First-principles data

Task: estimate the vdW-DF2 result for the (010) surface of lutetium pyrosilicate in P2_1/c, monoclinic (10.6 Å slab) (remark: doubtful: it includes the strain energy of another functional's geometry).
Answer: surface energy 1.1 J/m2